Within LDA, ordered Ta<sub>0.25</sub>Nb<sub>0.75</sub>As<sub>0.25</sub>Sb<sub>0.75</sub> (Pmm2, No. 25) (remark: doubtful: it includes the strain energy of another functional's geometry) is found to have a formation energy of -0.27 eV/atom.
Within GGA-PBEsol, Mo<sub>5</sub>Ta (Cmmm, No. 65) (+2% equibiaxial strain in (001)) (remark: without LO-TO splitting) is found to have a highest phonon wavenumber at q = 0 (without LO–TO splitting) of 261 cm^-1.
AlAgNaF<sub>6</sub> (C2, No. 5) was studied in HSE (remark: without LO-TO splitting), where its highest phonon wavenumber at q = 0 (without LO–TO splitting) equals 618 cm^-1.
Within MS-B86bl, Mg<sub>2</sub>HgSSe<sub>2</sub> (P3m1, No. 156) is found to have a cell volume per atom of 26.7 Å³/atom.